[RPBE at r²SCAN's lattice] corundum (alumina), defect pair of O-site N and an O vacancy, charge -1, C1 symmetry, local vibrational mode: the only one (remark: its lab check passed, but had no case like this): harmonic wavenumber = 928 cm-1
[scalar-relativistic MP2] isolated neutral F–Sb atom pair, lowest potential curve found, separated-atom asymptote set to zero (remark: not checked against measurements): interaction energy (1.1 Å apart) = 43.35 eV, interaction energy (1.2 Å apart) = 23.81 eV, interaction energy (1.3 Å apart) = 11.85 eV, interaction energy (1.4 Å apart) = 4.645 eV, interaction energy (1.5 Å apart) = 0.392 eV, interaction energy (1.6 Å apart) = -2.041 eV